DFT results

[DFT-PBEsol] rutile VO2 [P42/mnm], Ru substituting for V, 25% Ru: density of states within about 0.4 eV of the Fermi energy = 0.541 states/eV per atom, spin polarization ratio near the Fermi energy = 21.90 %, net spin magnetisation per cell = 0.649 Bohr magnetons, largest single-site spin moment (m_max) = 0.370 Bohr magnetons
[DFT-r2SCAN] MnNiCu₂ [P4/mmm, #123]: density of states within about 0.4 eV of the Fermi energy = 0.300 states/eV per atom, spin polarization ratio near the Fermi energy = -7.87 %, largest single-site spin moment (m_max) = 3.925 Bohr magnetons